Calculated properties

TlTaS3 [R3m] | r2SCAN meta-GGA | ΔE_f -0.81 eV atom⁻¹
hexagonal B4PtTi3 [P-6m2, no. 187] | DFT (PBE) | ΔE_f -0.94 eV atom⁻¹
tetragonal AgH2Rb [I-42d, no. 122] | r2SCAN meta-GGA | ΔE_f -0.11 eV atom⁻¹
triclinic CuO10U3 [P-1, no. 2] | r2SCAN meta-GGA | ΔE_f -2.89 eV atom⁻¹
Ag2PdBr4 [C2/m] | r2SCAN+rVV10 | ΔE_f -0.39 eV atom⁻¹
Y6Pd2Al [Immm] | DFT (PBE) | ΔE_f -0.53 eV atom⁻¹
cubic AuGd2Pd [Fm-3m, no. 225] | DFT (PBE) | ΔE_f -0.82 eV atom⁻¹
Rb4Te [Pm-3m] | DFT (PBE) | ΔE_f -0.51 eV atom⁻¹
orthorhombic Ca2Ge2Mn [Cmcm, no. 63] | DFT (PBE) | ΔE_f -0.49 eV atom⁻¹
monoclinic Ba2Fe2O5 [C2, no. 5] | r2SCAN meta-GGA | ΔE_f -2.32 eV atom⁻¹
orthorhombic MgTe3V2 [Cmc21, no. 36] | r2SCAN+rVV10 | ΔE_f -0.74 eV atom⁻¹
orthorhombic LaLu2Pt2 [Pnma, no. 62] | DFT (PBEsol) | ΔE_f -0.95 eV atom⁻¹
rhombohedral B2BaS6Zr [R-3, no. 148] | r2SCAN+rVV10 | ΔE_f -1.22 eV atom⁻¹
Ba3Zr2S7 [I4/mmm] | DFT (PBE) | ΔE_f -1.90 eV atom⁻¹
monoclinic CoHo4LiO8 [C2/m, no. 12] | r2SCAN+U | ΔE_f -3.27 eV atom⁻¹
rhombohedral CaMgS2 [R-3m, no. 166] | r2SCAN+rVV10 | ΔE_f -2.06 eV atom⁻¹
orthorhombic Be2CKN3 [Cmcm, no. 63] | r2SCAN+rVV10 | ΔE_f -0.83 eV atom⁻¹
Th3PaSb5 [P63/mcm] | r2SCAN+rVV10 | ΔE_f -0.93 eV atom⁻¹
Rb2TlInH4 [Amm2] | r2SCAN meta-GGA | ΔE_f -0.16 eV atom⁻¹
NbS3-I [P-1, no. 2] | r2SCAN+rVV10 | ΔE_f -0.95 eV atom⁻¹
orthorhombic CoIrOs2Re4 [Amm2, no. 38] | r2SCAN meta-GGA | ΔE_f -0.13 eV atom⁻¹
SrYNI2 [C2/m] | r2SCAN+rVV10 | ΔE_f -1.68 eV atom⁻¹
tetragonal CsHfO3Tl [I4mm, no. 107] | HSE06 hybrid DFT | ΔE_f -2.29 eV atom⁻¹
Pb2AuBr3F2 [Cmcm] | r2SCAN+rVV10 | ΔE_f -1.40 eV atom⁻¹
TmMg5Tl3 [Amm2] | r2SCAN meta-GGA | ΔE_f -0.15 eV atom⁻¹
orthorhombic Ag2SnTe3 [Cmc21, no. 36] | HSE06 hybrid DFT | ΔE_f -0.20 eV atom⁻¹
Pt2AgAu [R-3m] | r2SCAN meta-GGA | ΔE_f -0.03 eV atom⁻¹
BiMn2O2(PO4) [Pnma] | r2SCAN+U | ΔE_f -2.16 eV atom⁻¹
triclinic Cl4O4S3 [P1, no. 1] | r2SCAN+D3 | ΔE_f -0.68 eV atom⁻¹
orthorhombic FrNiO [Cmcm, no. 63] | r2SCAN meta-GGA | ΔE_f -0.99 eV atom⁻¹
cubic LaRhSi [P213, no. 198] | r2SCAN+rVV10 | ΔE_f -1.04 eV atom⁻¹
tetragonal Cl6Cs2Mo [I4/mmm, no. 139] | r2SCAN+rVV10 | ΔE_f -1.83 eV atom⁻¹ [experimental value: Cl6Cs2Mo (Fm-3m): formation enthalpy = -1512 kJ/mol, or -1.741 eV/atom (single crystal, 298 K)]